First-principles data

crystal; space group; case; theory; remark; isotropic hyperfine parameter a for ¹⁷O [MHz]; electron–nuclear dipolar coupling constant T for ¹⁷O (A∥ = A_iso + 2T) [MHz]; ¹⁷O quadrupolar coupling constant C_Q [MHz]; N↑ − N↓ in the atom's Voronoi cell [electrons]
HfO2; #29; Sr_Hf-Sr_Hf, charge -1, spin 1/2, about C1 symmetry, nucleus: O with 1 O at 2.06 Å, 2 Hf at 2.09 to 2.10 Å and 1 Sr at 2.33 Å, with the most spin; DD-PBE0 on HSE06 geometries; the electron may be partly the host's own; -54.2; -96.6; -9.83; 0.595